First-principles data

Compound; Case; Method; Remark; Adsorption energy of the intact molecule, negative when bound [eV]
amorphous HfO2 with 6.7 OH per nm²; tris(cyclopentadienyl)lanthanum adsorbed, 1.19 nm² cell; ωB97M-V//r2SCAN+rVV10; "not checked against measurements; one patch of a glass that a learned potential made"; -1.75